{"compound": "polar orthorhombic (Pca21) HfO2 with Ti on 3.12% of the cation sites", "system": "0 GPa, Hf31TiO64 quasirandom supercell, single configuration", "method": "LDA", "remark": "not checked against measurements", "lattice constant a [Å]": 5.176, "lattice constant b [Å]": 4.968, "lattice constant c [Å]": 4.990}
{"compound": "the gas-phase reaction ZnHI → Zn + HI", "method": "r²SCAN-D4//PBE0-D3(BJ)", "remark": "not checked against measurements", "reaction enthalpy at 298 K [kJ/mol]": 149.3}